| compound | system | method | remark | result |
|---|---|---|---|---|
| bare W(110) | reaction Mo(CO)6 → Mo(CO)5* + CO* at a full inhibitor layer of aniline (bound by aniline → C6H6N* + ½ H2; 2.7 per nm²), less one molecule per cell,, 1.48 nm² cell, gas at 10 Pa | transition-state theory on rev-vdW-DF2//r2SCAN+rVV10 | not checked against measurements; an upper limit; with estimated vibrations | log10 of the fraction of impinging molecules that react at 250 °C 0.0 |
| amorphous HfO₂ bearing 6.7 fluorine atoms per square nanometer | reaction [C6H6N]H* + Ru(EtCp)2 → [C6H6N]Ru(EtCp)* + EtCpH (Ru(EtCp)2 = bis(ethylcyclopentadienyl)ruthenium) at a full inhibitor layer of aniline (bound by aniline → aniline*; 3.3 per nm²), less one molecule per cell,, supercell area of 1.19 nm² | HSE06-D3(BJ)//r2SCAN+rVV10 | not checked against measurements; one patch of a glass that a learned potential made; other bonds change too; the slab has a lower form | reaction energy from the separated reactants to the adsorbed products 1.30 eV; net reaction energy with reactants and products at infinite separation 2.11 eV |
| clean Ru(0001) surface | reaction imidazole → C3H3N2* + H* (by C-H scission), supercell area of 1.01 nm² | RPBE//r2SCAN+rVV10 | not checked against measurements | reaction energy from the separated reactants to the adsorbed products -0.68 eV |
| clean TiN(100) | reaction [C4H6O2]H* + RuO4 → [C4H6O2]ORuO2(OH)* at a full inhibitor layer of butanoic acid (bound by nPrCOOH → C4H7O2* + ½ H2; 5.6 per nm²), 1.78 nm² supercell, gas pressure 10 Pa | transition-state theory on r2SCAN+rVV10 | not checked against measurements; an unconfirmed saddle; each molecule is taken to wait as the bound ion; the adsorbed precursor is ionized, so this holds only at about one per cell; with estimated vibrations | Arrhenius activation energy of the reaction from the adsorbed state at 250 °C 1.33 eV; log10 A (s⁻¹), reaction from the adsorbed state, 250 °C 10.8; log10 of the rate constant from the adsorbed state in s⁻¹ at 250 °C -2.1; log10(r_fwd / s⁻¹) per site at 250 °C, reverse reaction neglected -2.3 |
| amorphous SiO2 with 4.1 OH per nm² | bis(N,N'-diisopropylacetamidinato)cobalt adsorbed on a full inhibitor layer of (dimethylamino)trimethylsilane (bound by SiMe3(NMe2) + H* → SiC3H9* + C2H7N; 2.8 per nm²), less one molecule per cell,, 1.45 nm² cell | transition-state theory on HSE06-D3(BJ)//r2SCAN+rVV10 | not checked against measurements; one patch of a glass that a learned potential made; the slab has a lower form; with estimated vibrations | log10[k_des,mol (s⁻¹)] at 150 °C 11.2; log10[k_des,mol (s⁻¹)] at 250 °C 12.9 |
| clean Cu(111) surface | reaction [C2H5S]* + HfCl4 → Cl* + [C2H5S]HfCl3 at a full inhibitor layer of diethyl disulfide (bound by Et2S2 → 2 C2H5S*; 2.7 per nm²), 1.48 nm² supercell, gas pressure 10 Pa | transition-state theory on r2SCAN+rVV10 | not checked against measurements; from a constrained structure, not a true saddle; the products lie above the transition state; the top may be a constrained point on the way into the layer; with estimated vibrations | Arrhenius activation energy of the reaction from the adsorbed state at 250 °C 0.40 eV; log10 A (s⁻¹), reaction from the adsorbed state, 250 °C 12.4; log10 of the rate constant from the adsorbed state in s⁻¹ at 250 °C 8.5; log10 of the fraction of impinging molecules that react at 250 °C -4.9 |